| Compound | Space group | System | Functional | Result |
|---|---|---|---|---|
| Cu2HgSnS4 | I-42m | +1% uniaxial strain along [110] | DFT (PBEsol) | volume 20.9 Å³/atom |
| MnRuW2 | Fm-3m | - | DFT (PBEsol) | density of states within about 0.2 eV of the Fermi level 1.397 states/eV per atom; spin polarisation near the Fermi level 42.28 %; largest spin moment on one atom 1.365 μB |